Simulation summary

* AgSn2Bi in P21/m: DFT (PBEsol) a-axis lattice constant 4.195 Å, b-axis lattice constant 8.636 Å, c lattice constant 5.848 Å, D_calc 9.193 g/cm³, average nearest-neighbor distance 2.965 Å, cell angle beta (conventional cell) 109.1 degrees
* MgIr4 in I4/m, tetragonal, (110) facet, 4.3 Å film: DFT-LDA vacuum work function 4.84 eV
* Ir8Pt in I4/mmm, tetragonal: r2SCAN meta-GGA a-axis lattice constant 8.182 Å, c lattice constant 3.851 Å
* La3N2S in P-3m1, trigonal, (11-20) facet, 3.8 Å film: r2SCAN meta-GGA vacuum work function 2.55 eV
* Cd4Hg3S6Se in P1, triclinic, Sb_S (site 6 of 6), 1 in 12: DFT-LDA calculated HOMO-LUMO energy gap ΔE_HL 0.000 eV
* Sn5Ge8Si in Cm: HSE06 hybrid DFT density of states within about 0.4 eV of the Fermi energy 0.039 states/eV per atom
* Cu7GaSi2 in I4/mmm, tetragonal: MACE-MPA-0 (machine-learned potential) single-crystal elastic constant C44 52.63 GPa, Poisson's ratio (Voigt–Reuss–Hill average) 0.356, aggregate compressional wave velocity V_P 4.786 km s⁻¹, v_t (polycrystal) 2.261 km s⁻¹, Θ_D (elastic) 317.3 K
* Ta2WGe6 in C222, orthorhombic, (001) facet, 6.7 Å film: r2SCAN meta-GGA density of states within about 0.2 eV of the Fermi energy 0.726 states/eV per atom
* Mn2NiGe in P4/mmm, neutral H interstitial, 32-atom cell: r2SCAN+rVV10 density of states within about 0.4 eV of the Fermi energy 0.647 states/eV per atom, spin polarization around the Fermi energy -22.53 %, total magnetic moment per cell 60.51 μB, largest local spin magnetic moment μ_spin 3.710 μB
* Cd4ZnSe2Te3 in Imm2: optB88-vdW (remark: doubtful: it includes the strain energy of another functional's geometry) formation energy -0.46 eV/atom
* TeAsI in C2/m, monoclinic, P_As, 1 in 12: r2SCAN+D3(BJ) substitution energy E_sub 0.47 eV
* B2 W0.5Mo0.5, V_W^0, 32-atom cell: HSE06 hybrid DFT density of states within about 0.4 eV of the Fermi energy 0.437 states/eV per atom